Task: estimate the DD-RSH-CAM result for a Be dopant on a C site (Be_C) in silicon carbodiimide nitride in Aea2, No. 41 (remark: this charge state isn't settled).
Answer: nearest-neighbour distance dNN of Be (neighbour: N), charge +4 1.74 Å, displacement of Be from the lattice site in charge state +4 3.54 Å, nearest-neighbour distance dNN of Be (neighbour: N), charge +3 1.68 Å, displacement of Be from the lattice site in charge state +3 3.11 Å, nearest-neighbour distance dNN of Be (neighbour: N), charge 0 1.46 Å and displacement of Be from the lattice site in charge state 0 0.27 Å